Calculated properties

compound  space group  system  theory  remark  result
As  Pm-3m  -  r2SCAN  -  DOS within ~0.4 eV of E_F 0.407 states/eV per atom
rutile GeO2  P42/mnm  (100) surface, 8.9 Å film  LDA  -  VBM depth below vacuum 8.6 eV
NbSiC2 (11-20)  P3m1  4.8 Å slab  PBEsol  -  E_vac − E_F 4.3 eV
SnGe3C4  -  atomically thin sheet  SCAN  doubtful: it includes the strain energy of another functional's geometry  mixing enthalpy ΔH_mix with respect to GeC and SnC in the same 2D structure 42.39 meV atom⁻¹